Simulation summary

Within r2SCAN meta-GGA, an In atom (neighbours O at 2.01, 2.02, 2.11 and 2.12 Å; nearest metal Ga at 3.24 Å; 2.64 Å from the defect) at interstitial H (charge +1; as a hydroxyl; nearest metals Zn at 2.4 Å, In at 2.6 Å, In at 2.9 Å, In at 3.1 Å and Ga at 3.2 Å) in amorphous InGaZnO₄ with a low mass density of 5.24 g cm⁻³ (remark: such values missed their lab check, which had only other elements; a learned potential made the glass; the sign means little, as η is near 1) is found to have a ¹¹⁵In NQCC (C_Q) of 255 MHz and a ηQ of 0.96.